DFT results

Compound & Space group & Theory & Remark & Mixing energy relative to CdHgSSe and PbHgSSe in the P3m1 structure [meV atom⁻¹] \\
\hline
ordered Cd₀.₅Hg₁.₅PbS₁.₅Se₁.₅ & P31m, No. 157 & HSE06 hybrid DFT & doubtful: it includes the strain energy of another functional's geometry & 5.354 \\